PdSrSb [No. 187] / DFT (PBEsol) / lowest optical phonon at the zone centre (negative if imaginary): 89.15 cm⁻¹